compound	symmetry	system	method	WF [eV]
Zr3TlB5	R-3m	(0001) surface	r2SCAN	4.30
Th2O2S	I4/mmm	(107) surface	r2SCAN	3.06
Zr26N27	Fm-3m	(100) surface	LDA	2.61
TiCoGe	F-43m	(110) surface	r2SCAN	4.18
Ac2Pd6Si	R-3m	(20-25) surface	r2SCAN	3.77
Mg2Ni3Ga	R-3m	(02-21) surface, no spin	r2SCAN	4.17
Ca5Au2Pb4	Pbam	(100) surface	r2SCAN	3.21
Fe5Co6Si	Immm	(011) surface	r2SCAN	4.35